compound  symmetry  method  enthalpy of formation [eV atom⁻¹]
K2Cu3PdF12  C2  DFT (r2SCAN)  -2.05